DFT results

1. ScNi2Al3 in P6_3/mmc, gold atom occupying a nickel lattice site (Au_Ni), 1/16 substitution: GGA-PBEsol (remark: doubtful) energy of substitution 0.44 eV